With r²SCAN, we obtain for a Σ11(113) grain boundary in Rh with P in hole 1 and H in hole 2 a grain boundary segregation energy per defect of -0.52 eV, a GB energy of -0.887 J/m2, an excess volume of 1.30 Å and a RA of 0.6807 fΩ m².

With PET-MAD (a learned potential), we obtain for C migration along the Si⁰–Si²⁺–O path at the Si(001)/SiO2 interface (model A, entry 47, Si–Si distance 2.36 Å, Si–O–Si angle 147°) a reaction energy of the hop of 3.10 eV and an Em of 3.27 eV.

With PET-MAD (a learned potential), we obtain for oxygen on a monolayer of Pd on Au(111), after 300 L of O2 at 300 K an adsorption energy of the last-adsorbed oxygen atoms of -1.42 eV and a mean Ead of atomic oxygen of -1.95 eV.

Calculations on oxygen adsorbed on a single atomic layer of technetium on gold (111) with PET-MAD (a learned potential) yield an Ead of O at 1/4 ML coverage of -6.05 eV, a differential O chemisorption energy (1/4 → 1/2 ML) of -4.26 eV, an O adsorption energy (θ = 1/2 → 1 ML) of -3.92 eV and a surface-normal vibrational wavenumber of O at 1/4 ML of 549 cm⁻¹.

With a tunnelling model on r2SCAN (VASP, relaxed), we obtain for sample 2 of the contact of amorphous Co0.50Si0.50 on silicon with Si replaced by Ga at plane 3, site 3 (4 Si neighbours) a log10(contact resistivity in ohm-cm²) of -9.37.

With r²SCAN, we obtain for a Σ5(210) grain boundary in Ir with P at interstitial site 1 and B at interstitial site 2 (2-fold supercell) a grain boundary segregation energy per defect of -1.70 eV, a GB energy of -0.0251 J/m2, an excess volume of 0.757 Å and a RA of 0.6894 fΩ m².

Calculations on As for Si in plane 5 (site 1, with 4 Si as neighbours) at a contact of amorphous Mo0.33Si0.67 on Si, sample 1 with PET-MAD (a learned potential, unrelaxed) yield a segregation energy E_seg from the bulk of 0.0324 eV.

With HSE06 with spin–orbit coupling, we obtain for sample 2 of the contact of amorphous Co0.50Si0.50 on silicon with Si replaced by P at plane 3, site 4 (4 Si neighbours) a segregation energy E_seg from the bulk of -0.794 eV and a change in electron barrier height (ΔΦB,n) of -0.728 eV.

With r2SCAN (VASP, relaxed, spin orbit: False), we obtain for sample 2 of the contact of amorphous Pt0.50Si0.50 on silicon with Si replaced by As at plane 2, site 1 (4 Si neighbours) a segregation energy E_seg from the bulk of -0.896 eV, a change in electron barrier height (ΔΦB,n) of -0.348 eV and a dopant-induced volume change of 4.07 Å^3.

Calculations on sample 1 of the contact of amorphous Ti0.50Si0.50 on silicon with Si replaced by Ga at plane 3, site 2 (4 Si neighbours) with r2SCAN (our DFT code, unrelaxed) yield a segregation energy E_seg from the bulk of -0.541 eV and a change in electron barrier height (ΔΦB,n) of 0.412 eV.

With PET-MAD (a learned potential), we obtain for oxygen adsorbed on a single atomic layer of iridium on gold (111) an Ead of O at 1/4 ML coverage of -4.39 eV, a differential O chemisorption energy (1/4 → 1/2 ML) of -3.12 eV, an O adsorption energy (θ = 1/2 → 1 ML) of -2.31 eV and a surface-normal vibrational wavenumber of O at 1/4 ML of 341 cm⁻¹.

With r2SCAN (VASP, hop ceiling: 10), we obtain for O on Rh(111) exposed to 1000 L O2 at 250 K an adsorption energy of the last-adsorbed oxygen atoms of -1.55 eV and a mean Ead of atomic oxygen of -1.85 eV.

Calculations on a Σ5(210) grain boundary in Ir with P at interstitial site 1 and C at interstitial site 2 (2-fold supercell) with PET-MAD (a learned potential) yield a grain boundary segregation energy per defect of -1.21 eV, a GB energy of 0.213 J/m2 and an excess volume of 0.843 Å.

Calculations on substitutional P on Ge site 4 of plane 3, with 2 Ge and 2 Si nearest neighbors, in sample 1 of an amorphous Ti0.50(Si,Ge)0.50 contact to Si0.5Ge0.5 with r2SCAN (VASP, relaxed) yield a segregation energy E_seg from the bulk of -0.18 eV, a change in electron barrier height (ΔΦB,n) of -0.487 eV and a dopant-induced volume change of -0.981 Å^3.

Calculations on a -3%-strained scandium (0001) surface with adsorbed O atoms with r2SCAN (VASP, free layers: 2, layers: 4) yield an Ead of O at 1/4 ML coverage of -6.59 eV, a change in work function at a coverage of 1/4 monolayer of -0.07 eV and a surface-normal vibrational wavenumber of O at 1/4 ML of 324 cm⁻¹.

With r2SCAN (VASP, relaxed), we obtain for Sb-doped a-Pt0.50Si0.50/Si contact sample 1 (dopant on Si site 4, layer 1, coordination: 1 Pt + 3 Si) a segregation energy E_seg from the bulk of -0.975 eV, a change in electron barrier height (ΔΦB,n) of -0.287 eV and a dopant-induced volume change of 9.60 Å^3.